DFT results

r2SCAN on HSE06 geometries run on 4H-silicon carbide (No. 186), Ti-O pair (Ti_Si–O_i), 4H polytype, charge -1, spin 1/2, on the quasi-cubic site of Si, about Cs symmetry, nucleus: Si with 4 C at 1.87 to 1.89 Å, 5.21 Å from the atom with the most spin (remark: this charge is never the stable one; sensitive to the k-mesh; rough, as it's sensitive to the k-mesh; the isotropic part lacks core polarization) finished: isotropic ²⁹Si hyperfine coupling a = -14.3 MHz, axial ²⁹Si hyperfine coupling b (A∥ = a + 2b) = -0.81 MHz
PBEsol on HSE06 geometries run on diamond cubic silicon (No. 227), Au-Te pair (Au_Si–Te_Si), charge 0, spin 1/2, about Cs symmetry, nucleus: Si with 3 Si at 2.32 to 2.36 Å and 1 Au at 2.37 Å, 2.37 Å from the atom with the most spin, mean of 2 alike (remark: the isotropic part lacks core polarization) finished: isotropic ²⁹Si hyperfine coupling a = -67.3 MHz, axial ²⁹Si hyperfine coupling b (A∥ = a + 2b) = -17.4 MHz